First-principles data

Calculations on Ni6Ir2Ge (P-1) with HSE yield a calculated electronic band gap of 0.00 eV.
With HSE, we obtain for C16H20ClNO2 (P-1) a calculated electronic band gap of 4.56 eV.
With HSE, we obtain for trigonal PmTiSbO6 (P-31c) (remark: 4f levels left out) a calculated electronic band gap of 4.80 eV.
With HSE, we obtain for rhombohedral Sc2Te3 (R-3) a calculated electronic band gap of 0.90 eV.
With HSE, we obtain for monoclinic Rb2KTl3F6 (C2/m) a calculated electronic band gap of 4.64 eV.
With HSE, we obtain for triclinic La6CoBr10 (P-1) a calculated electronic band gap of 0.85 eV.
With HSE, we obtain for trigonal Cu2ScGaO4 (P-3m1) a calculated electronic band gap of 2.52 eV.
Calculations on orthorhombic Y3ScS6 (Pnnm) with HSE yield a calculated electronic band gap of 1.38 eV.
Calculations on tetragonal Sr2La2CuTi3O12 (P4/mmm) with HSE yield a calculated electronic band gap of 1.42 eV.
With HSE, we obtain for monoclinic LaY2ScP4 (P2/m) a calculated electronic band gap of 0.00 eV.
With r²SCAN, we obtain for Pd13Ge2 (P-1) a calculated electronic band gap of 0.00 eV.
Calculations on Ca3FeRhO6 (R-3c) with GW (G₀W₀@r2SCAN) yield a calculated electronic band gap of 2.70 eV.
With HSE, we obtain for tetragonal RbKLi2Te2 (P4mm) a calculated electronic band gap of 3.22 eV.
Calculations on rhombohedral RbGdTeSe (R3m) with HSE yield a calculated electronic band gap of 2.10 eV.
Calculations on cubic Sr3W5N12 (Ia-3d) with r²SCAN yield a calculated electronic band gap of 1.19 eV.
With HSE, we obtain for rhombohedral GeBi2Po4 (R-3m) a calculated electronic band gap of 0.28 eV.